DFT results

RPBE//rev-vdW-DF2 predicts that CH$_{3}$NH$_{2}$_ads → CH$_{2}$NH$_{2}$_ads + H_ads on aluminum-terminated NiAl(100) (remark: not checked against measurements) has an energy change of the surface reaction, each species adsorbed on its own of -0.41 eV.
PBEsol ΔSCF on HSE06 geometries predicts that a Si atom (bonded to 3 N at 1.75 to 1.79 Å and 1 Si at 2.42 Å; 1.5 Å from the defect's centre; 0.5 Å into the amorphous Si3N4 from the interface) at an O vacancy (charge -1; spin moment 1 μB; 0.3 Å into the amorphous Si3N4 from the interface) in a stack of Si$_{3}$N$_{4}$ capped with SiO$_{2}$ (remark: atoms' shifts narrowly missed their lab check; one small model of the interface; the carrier is trapped on other atoms nearby; the frozen core made Si's shifts 12% too large in test molecules) has an initial-state part of ΔE$_{B}$(Si 2p) w.r.t. the mean E$_{B}$ of interior sites in amorphous Si$_{3}$N$_{4}$ with the defect absent of -0.33 eV and a ΔBE(Si 2p), final-state component, w.r.t. avg. BE inside defect-free a-Si$_{3}$N$_{4}$ of -0.18 eV.
r²SCAN with half a core hole predicts that an O atom (of a hydroxyl; neighbours Ga at 1.92 Å (which has 4 O), Ga at 1.94 Å (5 O); H at 0.990 Å; 0.99 Å from the defect) at interstitial H (charge +1; as a hydroxyl; nearest metals Ga at 2.4 Å, Ga at 2.4 Å, Ga at 2.6 Å, Ga at 2.9 Å and Ga at 2.9 Å) in amorphous Ga-Zn-O with Ga:Zn = 2:1 (1 eV broadening, energy scale calibrated to ZnO's measured peak) (remark: such values missed their lab check; a learned potential made the glass; includes a lasting rearrangement of the glass) has an O K-edge absorption onset at a cross section of 0.25 Mb of 534.36 eV, a centroid energy of the O K-edge absorption spectrum between 528 and 548 eV of 540.42 eV and an O K-edge XAS peak position (only peak) of 540.7 eV.
PBEsol gives the band of the O-H stretch of hydrogen-bonded OH bonded to Si (the higher in wavenumber of 2 such; 2 modes per cell) at the reacting site after the step O-H* + Hf(NMe2)4 → O-Hf(NMe2)3* + HNMe2 on β-Si$_{3}$N$_{4}$(0001) with 6.0 OH/nm² and 6.0 NH/nm² (1.5 nm² cell) (remark: such values missed their lab check in r2SCAN+rVV10; the product may have lower forms) an intensity-weighted harmonic frequency ΣI_iω_i/ΣI_i of 3166 1/cm.
r²SCAN + harmonic transition-state theory gives migration of the nitrogen interstitial in Ti$_{5}$Si$_{3}$ in P6$_{3}$/mcm, hexagonal (in the fastest direction, along [001]) (remark: not checked against measurements) a log10 of the diffusion coefficient in m²/s at 100 °C of -48.8, a log10 of the diffusion coefficient in m²/s at 400 °C of -29.9, a log10 of the diffusion coefficient in m²/s at 800 °C of -21.1, an Arrhenius activation energy E$_{a}$ of diffusion at 400 °C of 3.15 eV and a log₁₀ of the diffusivity prefactor in m²/s at 400 °C of -6.3.
PBEsol on rescaled r²SCAN geometries predicts that the bound F–vacancy pair, with the vacancy on the C site, in Ta$_{2}$C in P-3m1, trigonal (F next to 6 Ta, including the vacancy's formation, F taken from HF with release of H2, removed C referred to the pure element) (remark: not checked against measurements) has an energy of solution ΔE$_{sol}$ (ZPE not included) of 4.22 eV and a heat of solution with the ZPE correction calculated in r2SCAN of 4.15 eV.
r2SCAN predicts that Cd-substituted BAs (F-43m, B-site dopant fraction 6.25%, dopant concentration 2.3×10²¹ cm⁻³) (periodic array of neutral dopants, at the undoped r2SCAN lattice, no spin-orbit coupling) (remark: not checked against measurements) has a Fermi energy measured down from the top of the valence band in the dopant-free host with as many holes and a uniform neutralizing background of 0.593 eV.
DD-PBE0 on HSE06 geometries predicts that a substitutional silicon impurity at the lanthanum site paired with an oxygen vacancy defect in hexagonal La$_{2}$O$_{3}$ (charge 0, spin 1/2, on the O site with 4 La at a mean 2.39 Å, about Cs symmetry, nucleus: La with 6 O at 2.33 to 2.83 Å, 3.87 Å from the atom with the most spin) (remark: this charge is never the stable one) has a Voronoi atomic spin population ρ of 0.156 electrons.
PBEsol predicts that the band of the symmetric C-H stretch of CH3 bonded to Al (one mode per cell) at the reacting site before the step Cl* + AlMe2* → AlMe2Cl (earlier: AlMe2Cl monomer dissociates at its bond to Cl) on Rh(111) (clean) (1.0 nm² cell) has an average interatomic distance in the bonds that stretch of 1.103 Å.
rev-vdW-DF2//r²SCAN+rVV10 gives hexafluoroacetylacetone (enol) adsorbed on hydroxylated bixbyite In2O3(111), with 3.4 bridging OH per nm² (coverage 0.56 per nm², intact) (remark: not checked against measurements; at best metastable, as a reacted form is lower in r2SCAN+rVV10) an E$_{slab}$+ads − E$_{slab}$ − E$_{ads}$,free of -0.94 eV.
HISS gives a substitutional barium impurity at the hafnium site paired with a substitutional tantalum impurity at the hafnium site in m-HfO$_{2}$ (net spin 1 μB at charge +2 and 0 μB at charge +1) (remark: the host also self-traps holes; such barriers missed their lab check, and real ones can be far lower) a classical thermal barrier for hole capture from the 1D configuration-coordinate model, starting charge state +1 of 0.03 eV and an activation barrier for capture of a hole at charge +1, Marcus model of 0.03 eV.
one-shot HSE06 on r²SCAN+rVV10 orbitals and geometries predicts that a free-standing (010) film of 2 cation layers cut from polar orthorhombic (Pca21) ZrO2 (polar axis c, bare) (remark: not checked against measurements; it may have no barrier to the lower form; only metastable) has a specific surface energy (mean of both faces) of 1.6 J/m² and a relative energy with the bulk monoclinic (P21/c) phase set to zero of 1380.1 meV per cation.
PBEsol on HSE06 geometries predicts that Hf on Al's site next to interstitial H in θ-Al2O3 in C2/m (charge +1, spin 1/2, on the Al site with 6 O at a mean 1.93 Å, about Cs symmetry, nucleus: Hf with 6 O at 2.02 to 2.22 Å and 1 H at 2.48 Å, part of the defect, 2.48 Å from the atom with the most spin) (remark: this charge is never the stable one) has a Voronoi atomic spin population ρ of 0.180 electrons.
r²SCAN with half a core hole predicts that an O atom (neighbours Zn at 2.07 Å (which has 3 O), Zn at 2.07 Å (4 O), Zn at 2.11 Å (5 O), Zn at 2.13 Å (5 O), Zn at 2.32 Å (5 O); 2.67 Å from the defect) at an O vacancy (charge 0; the missing O was bonded to 4 Zn; nearest metals Zn at 1.4 Å, Zn at 1.6 Å, Zn at 1.7 Å, Zn at 2.3 Å and Zn at 3.1 Å) in amorphous In-Zn-O with In:Zn = 1:2 (1 eV broadening, energy scale calibrated to ZnO's measured peak) (remark: such values missed their lab check; a learned potential made the glass) has an O K-edge absorption onset at a cross section of 0.25 Mb of 531.17 eV, a centroid energy of the O K-edge absorption spectrum between 528 and 548 eV of 538.30 eV, an energy of the 1st of 4 peaks in the oxygen K-edge X-ray absorption spectrum of 533.9 eV, an energy of the 2nd of 4 maxima in the oxygen K-edge X-ray absorption spectrum of 536.8 eV, a position of the 3rd of 4 oxygen K-edge X-ray absorption peaks of 541.6 eV and an O K-edge XANES peak energy (peak 4 of 4) of 546.0 eV.
r2SCAN predicts that an additional F atom in a-Ta$_{4}$N (in one cell, at the most stable site, with nearby atoms Ta 2.21, Ta 2.23, Ta 2.49, Ta 2.55 Å away) (remark: a most stable site has a host atom moved to another place, and a lower one may have been missed; a learned potential made the glass) has a vibrational frequency ν$_{min}$ of F (lowest of 3 modes, fixed host) of 149 1/cm, a ν$_{2}$ of F (fixed host, ν$_{1}$ ≤ ν$_{2}$ ≤ ν$_{3}$) of 215 1/cm and a highest of the three normal-mode frequencies of fluorine in a rigid host of 337 1/cm.
r²SCAN molecular dynamics gives the recoil ejection of In from the surface of bare (110)-oriented InP surface (kick 25° from the outward normal at a random open azimuth to the In atom, which has 3 In-P bonds to the surface and lies 0.64 Å below the highest atom, 1.47 nm² cell at 0 K, one trajectory after a recoil of 6.631 eV) a ΔE$_{pot}$ at 18.98 fs of 0.70 eV, a ΔE$_{pot}$ at 37.04 fs of 1.78 eV, a ΔE$_{pot}$ at 57.46 fs of 2.52 eV, a ΔE$_{pot}$ at 79.76 fs of 3.02 eV, a ΔE$_{pot}$ at 103.83 fs of 3.39 eV and a ΔE$_{pot}$ at 133.05 fs of 3.96 eV.
r2SCAN predicts that an O atom (bonded to 1 In and 2 Ga; 2.52 Å from the defect) at an O vacancy holding one H (charge +1; as H on metal; the missing O was bonded to 3 Ga; nearest metals Ga at 1.7 Å, Ga at 2.0 Å, Ga at 2.3 Å, Ga at 3.3 Å and In at 3.5 Å) in amorphous In-Ga-O with In:Ga = 1:1 (remark: such values missed their lab check; a learned potential made the glass) has a C_Q(¹⁷O) of 5.86 MHz and an electric field gradient asymmetry parameter of 0.33.
DD-PBE0 on HSE06 geometries gives a substitutional palladium impurity at the gallium site in β-Ga$_{2}$O$_{3}$ in C2/m, monoclinic (charge -1, spin 1, on the Ga site with 6 O at a mean 2.00 Å, about Cs symmetry, nucleus: O with 3 Ga at 1.84 to 2.03 Å and 1 Pd at 2.17 Å, 2.17 Å from the atom with the most spin, mean of 3 alike) a ¹⁷O isotropic hyperfine coupling constant of -31.9 MHz, an A$_{dip}$(¹⁷O) (A∥ = A$_{iso}$ + 2A_dip) of -7.48 MHz, a quadrupolar coupling constant χ of oxygen-17 of -2.86 MHz and a Voronoi atomic spin population ρ of 0.082 electrons.
r2SCAN predicts that a zinc vacancy defect in ZnSe (net spin 1 μB at charge +1 and 0 μB at charge 0) (remark: the same atoms are lower as another defect; the spin is unsure; one charge would lose its carrier to a band; depends on the cell's size; such barriers missed their lab check, and real ones can be far lower) has a classical thermal barrier for hole capture from the 1D configuration-coordinate model, starting charge state 0 of 0.05 eV and an activation barrier for capture of a hole at charge 0, Marcus model of 0.04 eV.
r²SCAN+rVV10 predicts that an N atom (bonded to 2 H and N, and to Al of the surface; donating an H bond to N; one of 2 alike) of intact adsorbed N2H4 on clean (10-10)-oriented AlN surface (coverage 1.08 per nm²) has a minimum bond distance r$_{min}$(N–H) of 1.02 Å, a longest N–H bond length of 1.06 Å, a N–N bond length of 1.49 Å, a nitrogen–aluminum bond distance to the surface of 2.08 Å, a hydrogen-bond distance from the donated H to the N acceptor of 1.87 Å and a height h above the top non-H atom of the adsorbate-free slab of 1.6 Å.
HISS predicts that an O vacancy near the HfO$_{2}$/Ga-terminated GaAs(001) interface (1.1 Å into the amorphous HfO2 from interface 2, the lower cation-terminated (001) face of GaAs against HfO2, at a site bonded to 1 Ga + 2 Hf, Fermi level at the VBM of GaAs, against O2 molecules) (remark: one site in one model; includes a wider rearrangement of the stack; the defect moves or rebonds away from this site; not converged with the cell's size; a lower structure may be missing; not checked against measurements) has a formation energy of the defect with charge q = +2 of 1.02 eV.
r²SCAN+rVV10//rev-vdW-DF2 gives cleavage of SiH$_{4}$* into SiH$_{3}$* + H* on a tetragonal MoSi$_{2}$(112) slab terminated by Si and pre-covered by 4.0 PF$_{3}$ per nm² (1.24 nm² cell) (remark: the same calculation in rev-vdW-DF2 missed its lab check on clean surfaces' barriers; the layer has a lower arrangement that the search missed; the surface itself rearranges; counts from the reactant's rearranged layer; the top may be too high, as its layer is in a higher form than the reactant's; the search may have missed a lower arrangement of the layer) a saddle-point energy with respect to the gaseous reactant of 0.40 eV and a change in apparent activation energy relative to the clean surface, both measured from the gas phase of 0.23 eV.
harmonic transition-state theory on optB88-vdW//rev-vdW-DF2 predicts that the surface reaction Ta(CH$_{3}$)$_{3}$Cl$_{2}$* + Al* ⟶ Ta(CH$_{3}$)$_{3}$Cl* + AlCl* over Al-terminated Al$_{3}$Ta(110) with 17.2 nm⁻² of preadsorbed Al (1.4 nm² cell) (remark: the same calculation in rev-vdW-DF2 missed its lab check on clean surfaces' barriers; a lower path, on which other bonds change too, may exist; may be too fast, as any rise to the separated fragments isn't counted) has a log10 of the forward reaction rate per site in s⁻¹ at unit coverages and 200 °C of 5.0, a log10 of the forward reaction rate per site in s⁻¹ at unit coverages and 300 °C of 6.1 and a log10 of the forward reaction rate per site in s⁻¹ at unit coverages and 400 °C of 6.9.
r²SCAN on r²SCAN+rVV10 geometries predicts that a Cl atom (bonded to Ta; one of 5 alike) of intact adsorbed TaCl5 on bare GaAs(110) (coverage 0.74 per nm²) (remark: less sure, as electrons probably drifted into a level that the hole pulls down) has a QTAIM charge of Cl in the presence of the core hole, including the hole's charge of 0.07 e and an adsorbate Bader electron gain in the core-hole state (overstates charge transfer) of 0.35.
HSE06+rVV10 on r²SCAN+rVV10 geometries gives single Mo atom on freestanding pristine monolayer 1T-PtSe$_{2}$ (remark: the same calculation in r2SCAN+rVV10 missed its lab check; may not be converged; at its deepest site the atom has taken the place of one Pt, which it pushed off) a depth of the deepest binding site below the free-atom energy (positive if bound) of 3.55 eV.
vdW-DF2 predicts that adsorbed CF$_{2}$ on bare Ru(10-10) (coverage 1.09 per nm², intact) (remark: at best metastable, as a reacted form is lower in r2SCAN+rVV10) has a shortest C-Ru bond length between adsorbate and surface of 2.10 Å.
HSE06 predicts that a silicon monovacancy near the interface of HfSiO$_{4}$ with the (001) face of silicon (3.1 Å into the Si from interface 1, the upper (001) face of Si against HfSiO4, at a site bonded to 4 Si, Fermi level at the VBM of Si, against Si) (remark: one site in one model; includes a wider rearrangement of the stack; the defect moves or rebonds away from this site; not checked against measurements) has a formation energy of the defect with charge q = 0 of 2.40 eV and a formation energy of the defect with charge q = -1 of 3.76 eV.
PBEsol predicts that the band of the bend of SiH bonded to three Si (2 modes per cell) at the reacting site before the step O-H* + O-HfCl3* → (O)2HfCl2* + HCl (earlier: HfCl4 binds at O-H and loses Cl as HCl) on Si(100)-(2×1), with one OH and one H on each dimer, and every OH on the same side of the row (1.2 nm² cell) (remark: not checked against measurements; rough, from few k-points) has an integrated IR absorption intensity per cell, summed over both in-plane polarisations of 540 km/mol.
r²SCAN on r²SCAN+rVV10 geometries gives an S atom (in SH; bonded to H, and to 2 Zn of the surface) of reacted H2S (split into SH (on Zn) and H (on O)) on bare (10-10) facet of hexagonal wurtzite ZnO (coverage 0.75 per nm²) (remark: other products may be lower) a Bader atomic charge q(S) in the electronic ground state of -0.40 e, a QTAIM charge of S in the presence of the core hole, including the hole's charge of -0.26 e and an adsorbate Bader electron gain in the core-hole state (overstates charge transfer) of 0.42.
HSE06 predicts that S on O's site next to interstitial O in α-quartz SiO2 in P3221 (in its lowest form at each charge) (remark: not checked against measurements) has a V$_{rel}$ (q = -2, E$_{F}$ = VBM) of 60.2 Å^3, a relaxation volume in charge state -2 with the Fermi level at the conduction band minimum of 26.5 Å^3, a ∂E^f/∂ε$_{biax}$, (001) plane, tensile ε > 0, q = -2, E$_{F}$ = VBM of -237 meV/%, a dE_f/dε for uniaxial stress ∥ [100] (ε > 0 in tension, q = -2, E$_{F}$ = E$_{VBM}$, min. over orientations) of -145 meV/% and an upper limit over orientations of the formation energy vs. tensile strain slope, uniaxial stress along [100], charge -2, Fermi energy at the valence band edge of -63 meV/%.
r2SCAN gives Pca21-phase HfO$_{2}$ doped with 12.5% Al and 6.25% Si (cation-site basis) and containing 3.12% compensating O vacancies (O-site basis) (stress-free, one quasi-random Hf26Al4Si2O62 cell, uniform polarization reversal with the polar and spacer layers swapping roles) (remark: not checked against measurements; includes an atom's hop to another site) an energy barrier for polarization reversal of 64.5 meV per formula unit, an energy difference between the reversed and initial states at fixed dopant positions of -18.7 meV per formula unit and a switched charge density along c divided by two (P$_{s}$) of 36.9 μC cm⁻².
r²SCAN ΔSCF on HSE06 geometries gives a Si atom (bonded to 3 O at 1.62 to 1.63 Å and 1 Si at 2.37 Å; 1.2 Å from the defect's centre; 5.2 Å into the amorphous SiO2 from the interface) at an O vacancy (charge 0; 5.7 Å into the amorphous SiO2 from the interface) in a stack of SiO$_{2}$ on InGaZnO$_{4}$ (both amorphous, model 2) (remark: atoms' shifts narrowly missed their lab check; one small model of the interface; the frozen core made Si's shifts 12% too large in test molecules) a ΔE$_{B}$(Si 2p) referenced to the average line position inside the a-SiO$_{2}$ layer without the defect of -0.70 eV.